Simulation summary

intermetallic FeRh9Zn2 in #123; r²SCAN; average partial charge on iron by Bader partitioning 0.80 e; average partial charge on rhodium by Bader partitioning -0.21 e; average partial charge on zinc by Bader partitioning 0.54 e
Sc4AsTe4 in C2/m; r²SCAN+rVV10; real part of the dielectric function at 633 nm 11; optical dielectric constant (imaginary part, 633 nm) 10
Cs2LiAlAs2 (cesium lithium aluminum arsenide) in #72; r²SCAN+rVV10 shifted to the HSE06 gap; calculated absorption edge offset above Eg 0.22 eV; threshold energy for direct absorption of 10 per micrometer 2.91 eV; direct absorption coefficient at 589 nm 0.00 per μm; ideal solar cell efficiency η (thickness L = 0.5 μm, direct absorption) 12.8 %
LaCoNiP2 (lanthanum cobalt nickel phosphide) in #119; r²SCAN; d(log moment)/d(log volume) 0.02; bulk modulus of elasticity 118 GPa